amorphous form of InGaZnO4, O atom (bonded to 2 In, 1 Ga and 1 Zn; 3.31 Å from the defect) at an O vacancy holding two H (charge 0; as two H on metals; the missing O was bonded to 3 In and 1 Ga; nearest metals Ga at 1.7 Å, In at 2.1 Å, In at 2.3 Å, In at 2.6 Å and Zn at 3.4 Å)
functional: HSE06 on r2SCAN geometries
remark: such values missed their lab check; a learned potential made the glass
¹⁷O C_Q: 2.34 MHz

amorphous SiO2 film surface with an areal OH density of 4.1/nm², reaction O-H* + Ru(EtCp)2 → O-Ru(EtCp)* + EtCpH (Ru(EtCp)2 = bis(ethylcyclopentadienyl)ruthenium) at a full inhibitor layer of 1,3-diisopropylimidazol-2-ylidene (bound by IiPr + H* → C9H17N2*; 0.7 per nm²), 10 Pa gas pressure, 1.45 nm² cell
functional: transition-state theory on optB88-vdW//r2SCAN+rVV10
remark: not checked against measurements; one patch of a glass that a learned potential made; the product can fall back, so it assumes a further step that takes 1 s; the slab has a lower form; with estimated vibrations
log10 of the site-normalised net rate (s⁻¹) at 150 °C, parallel reactions not considered: -11.7
log10 of the site-normalised net rate (s⁻¹) at 250 °C, parallel reactions not considered: -12.1
log10 of the site-normalised net rate (s⁻¹) at 350 °C, parallel reactions not considered: -11.5

GaN(0001) with 0.75 ML NH2 and 0.25 ML NH3 on the top-layer Ga atoms, band of the torsion of NH2 bonded to Ga (the 3rd highest in wavenumber of 4 such; 3 modes per cell), cell area 1.0 nm²
functional: rev-vdW-DF2
remark: not checked against measurements; the slab has an unscreened polarization field
out-of-plane IR intensity per cell: 1.6 km/mol

surface step W(OH)(ads) → W(ads) + OH(ads) on tetragonal-phase WSi2(112) with Si termination
functional: r2SCAN+rVV10//rev-vdW-DF2
remark: this method puts whole depositions too far uphill
reaction energy for separately adsorbed reactants and products: 0.62 eV

nickel monoaluminide [Pm-3m], free-standing 2.23 nm thick (110) film, 11 monolayers
functional: PBEsol on rescaled r2SCAN geometries
remark: not checked against measurements
excess energy with respect to bulk at 0 K: 0.119 eV per atom
effective surface energy γ_eff at 0 K (excess energy per nominal area): 1.81 J/m^2

gas-phase reaction SiH3Cl + HF → SiH3F + HCl
functional: ωB97M-V//PBE0-D3(BJ)
ΔrH(298 K): -36.3 kJ mol⁻¹
reaction Gibbs free energy at 298 K and 1 bar: -37 kJ mol⁻¹
reaction Gibbs free energy at 500 K and 1 bar: -37 kJ mol⁻¹
reaction Gibbs free energy at 700 K and 1 bar: -36 kJ mol⁻¹

β-phase Si3N4(0001) with 6.0 NH2 and 6.0 NH per square nanometre and GeH4 adsorbed on it, not dissociated, surface concentration 0.67E14 cm-2
functional: r2SCAN+rVV10
net charge of the adsorbed species by Bader partitioning: -0.01 e
change in vacuum level on adsorption: 0.18 eV

a single Rh adatom at a B step (with a triangular microfacet), with Ru in every second site of its edge, of Rh(111)
functional: RPBE
remark: the added element's arrangement is assumed
adsorption energy difference between the foot of the step and the terrace (step minus terrace, negative if the step is favored): -0.899 eV

copper [Fm-3m], Ti-H pair (Ti on Cu's site and interstitial H), 108-site supercell, pair separation 3.15 Å, 3 common host neighbors, H coordinated by 6 Cu
functional: DFT-r2SCAN
relaxation volume change ΔV_rel on pairing: 0.0 Å³
max. displacement of a matrix atom: 0.06 Å
Ti Bader charge: 1.38 e
closest Ti-Cu contact: 2.54 Å
displacement of Ti from the ideal lattice site: 0.05 Å
H Bader charge: -0.27 e

tetragonal (P42/nmc) HfO2 with Si on 3.12% of the cation sites, stress-free, one quasi-random Hf31SiO64 cell
functional: r2SCAN+rVV10
mean net Bader charge of Si: 3.30 e
mean net Bader charge of Hf: 2.74 e
mean net Bader charge of O: -1.38 e

CH3OH + O → CH3O + OH reaction with all species adsorbed on Ru(0001)
functional: harmonic transition-state theory on optB88-vdW//rev-vdW-DF2
remark: the same calculation in rev-vdW-DF2 missed its lab check on barriers
200 °C forward rate constant per site at unit coverages, log10(k/s⁻¹): 8.6
300 °C forward rate constant per site at unit coverages, log10(k/s⁻¹): 9.3
400 °C forward rate constant per site at unit coverages, log10(k/s⁻¹): 9.7
common logarithm of the rate constant of the back reaction in s⁻¹ per site, at 300 °C and unit coverages: 9.8

molybdenum [Im-3m], jump of one solute Cu atom into a neighboring Mo vacancy, migration path of 2.73 Å, initial-to-final site vector (0.5, 0.5, 0.5) in crystal coordinates
functional: RPBE
remark: not checked against measurements
migration barrier: 0.49 eV

zinc-blende boron phosphide, vacancy on B's site, -3 charge state, 1 × 10²⁰ defects per cm³, at 300 K within the relaxation time approximation, excluding scattering by free carriers
functional: r2SCAN + T-matrix and Boltzmann transport
remark: this method missed its lab check on dopants that give free carriers; a lower structure may have been missed; this charge state may not be the stable one
upper cutoff frequency for 50% of the cumulative phonon thermal conductivity: 3.2 THz
mean free path below which phonons carry 50% of the heat: 720 nm

amorphous In-Ga-Zn-O (In:Ga:Zn = 2:2:1), O atom (bonded to 2 In and 2 Zn; 2.46 Å from the defect) at interstitial H (charge -1; as H on metal; nearest metals Zn at 1.9 Å, In at 1.9 Å, In at 2.1 Å, In at 3.2 Å and In at 3.3 Å)
functional: DFT-r2SCAN
remark: such values missed their lab check; a learned potential made the glass; usually not the lowest form at this charge
¹⁷O C_Q: 1.15 MHz
quadrupolar asymmetry: 0.25

hydrogen-free a-SiOC containing 9 at.% carbon (Si42C10O64 cell), one CH4 molecule, energetically preferred site in one glass model, centered 3.35 Å from the nearest atom of the unperturbed network, closest approach H–O at 3.01 Å
functional: PBE0-D3(BJ) on r2SCAN+rVV10 geometries
remark: not checked against measurements; the glass is a bond-switching model
insertion energy (from the gas phase, negative when bound): -0.37 eV

CCO(a) → C2(a) + O(a) on the Ir(211) facet
functional: rev-vdW-DF2
remark: this method missed its lab check
transition-state energy relative to the adsorbed reactant: 1.68 eV